Computed values

DFT-PBEsol gives Ag randomly substituted for Co in CoSi2 in Fm-3m (c = 2.9/100 per lattice site, or 9% relative to Co sites only) a Fermi-level DOS per atom of 0.28 states/(eV atom).
PBEsol on rescaled r2SCAN geometries predicts that a free-standing 1.19 nm thick (111) film of Au in Fm-3m (5 atomic layers, with 6.8 O atoms/nm² adsorbed in an ordered layer on the top face) (remark: partly reconstructed from the ideal cut) has a Fermi-level DOS normalized per conductor atom of 0.338 states/(eV atom).
RPBE on rescaled r2SCAN geometries predicts that a free-standing [2-1-10] NW (diameter 1.2 nm) of Pd2Al3 in P-3m1 (30 atoms/cell, cell formula Al18Pd12) has a Fermi-level DOS per atom of 0.399 states/(eV atom).
DFT-PBEsol gives randomly located silicon vacancy defects (V_Si) in Co2Si in Pnma (36% of Si sites or 12.0 defects per 100 total sites, initial magnetic moments parallel) (remark: any ferromagnetism of this host is weak, and may not be real; the lattice partly rebuilt itself on relaxing; a cell changed shape, which a film might not allow; not fully relaxed) a Fermi-level DOS per atom of 1.0 states/(eV atom).
DFT-PBEsol predicts that Nb randomly substituted for Ti in TiSi2 in Fddd (c = 6.2/100 per lattice site, or 19% relative to Ti sites only) has a Fermi-level DOS per atom of 0.29 states/(eV atom).
DFT-r2SCAN gives a free-standing (111) slab, 1.12 nm thick, of RuAl in Pm-3m (thickness 13 atomic layers, two Al-terminated surfaces, plus an ordered top-side O adlayer, areal density 6.5 at./nm²) a Fermi-level DOS normalized per conductor atom of 0.847 states/(eV atom).
DFT-PBEsol predicts that Cu randomly substituted for Zr in ZrN in Fm-3m (c = 12.0/100 per lattice site, or 24% relative to Zr sites only) (remark: the lattice partly rebuilt itself on relaxing; not fully relaxed) has a Fermi-level DOS per atom of 0.17 states/(eV atom).
LDA on PBEsol geometries predicts that Zr randomly substituted for Rh in Rh in Fm-3m (12.0 for every 100 atomic sites of the perfect crystal) has a Fermi-level DOS per atom of 1.1 states/(eV atom).
DFT-r2SCAN gives a free-standing 0.8 nm thick (100) film of CuAl2 in I4/mcm (8 atomic layers, both faces Al-terminated and cut 1.09 Å above the next Al layer, with 3.5 O atoms/nm² adsorbed in an ordered layer on the top face) (remark: partly reconstructed from the ideal cut) a Fermi-level DOS normalized per conductor atom of 0.251 states/(eV atom).
DFT-PBEsol predicts that randomly placed Rh atoms on Ir sites in Ir in Fm-3m (5.8 per 100 lattice sites) has a Fermi-level DOS per atom of 0.88 states/(eV atom).
DFT-r2SCAN gives a free-standing (110) slab, 1.49 nm thick, of AuAl2 in Fm-3m (thickness of 7 atomic planes) a Fermi-level DOS per atom of 0.338 states/(eV atom).
PBEsol on rescaled r2SCAN geometries predicts that a free-standing [010] NW (diameter 1.36 nm) of PdSi in Pnma (34 atoms/cell, cell formula Pd17Si17) has a Fermi-level DOS per atom of 0.447 states/(eV atom).